First-principles data

When AlPAs2 in No. 164 (using the AlBAs2 cell parameters) is calculated with rVV10, the density of states within about 0.2 eV of the Fermi level is 0.397 states/eV per atom.
When B3AlN2As2 in No. 156 is calculated with PBE, the density of states within about 0.2 eV of the Fermi level is 0.035 states/eV per atom.
When ZrWCB in R3m is calculated with PBE, the density of states within about 0.2 eV of the Fermi level is 0.403 states/eV per atom and the mean Fermi velocity is 4.508 10⁵ m/s.
When Si7C in No. 8 is calculated with vdW-DF2, the density of states within about 0.2 eV of the Fermi level is 0.079 states/eV per atom.
When Co3Cu5 in No. 10 is calculated with LDA, the density of states within about 0.2 eV of the Fermi level is 0.861 states/eV per atom, the spin polarisation near the Fermi level is -58.73 % and the largest spin moment on one atom is 1.619 μB.
We ran LDA on Li6CoSn2 in No. 189 (remark: doubtful) and found that its density of states within about 0.2 eV of the Fermi level is 0.634 states/eV per atom.
We ran PBE on TiGeSi in No. 43 and found that its density of states within about 0.2 eV of the Fermi level is 0.362 states/eV per atom.
When Hf2TiN3 in No. 164 (biaxial ε∥ = -4.5%, (0001) plane) is calculated with PBE, the density of states within about 0.2 eV of the Fermi level is 0.320 states/eV per atom.
When AuBi3 in No. 123 is calculated with PBE+D3(BJ), the density of states within about 0.2 eV of the Fermi level is 0.469 states/eV per atom and the mean Fermi velocity is 10.86 10⁵ m/s.
We ran PBE on Hf4NbN5 in I4/mmm (remark: doubtful) and found that its density of states within about 0.2 eV of the Fermi level is 0.340 states/eV per atom.
We ran PBEsol on HfMoN2 in P-3m1 (-4.5% biaxial strain in the (0001) plane, other dimensions held) and found that its density of states within about 0.2 eV of the Fermi level is 0.216 states/eV per atom and its mean Fermi velocity is 4.195 10⁵ m/s.
We ran PBE on Co3GaN in Pm-3m and found that its density of states within about 0.2 eV of the Fermi level is 0.627 states/eV per atom, its spin polarisation near the Fermi level is -24.34 % and its largest spin moment on one atom is 0.786 μB.